DFT results

DFT-LDA gives Bi3Sb2Se2 (C2/m) (remark: doubtful: it includes the strain energy of another functional's geometry) a formation energy of -0.1 eV/atom.